trigonal Mg$_3$CdZn$_2$Te$_6$ [P3m1] / PET-OMat-S (machine-learned potential) (remark: without LO-TO splitting) / highest zone-center phonon frequency: 271 cm-1